Calculated properties

Q: What does r2SCAN+rVV10 give for triclinic C24H26Br2Si2 in P-1, triclinic?
A: The ΔE_f is 0.00 eV atom⁻¹.

Task: estimate the r2SCAN result for tetragonal CCuIrY2 in P4/mmm, tetragonal.
Answer: ΔE_f -0.53 eV atom⁻¹

Q: What does r2SCAN+U give for cubic F6KRb2W in Fm-3m, cubic?
A: The ΔE_f is -2.87 eV atom⁻¹.

Q: What does r2SCAN give for tetragonal NbPdZr2 in P4/mmm, tetragonal?
A: The ΔE_f is -0.33 eV atom⁻¹.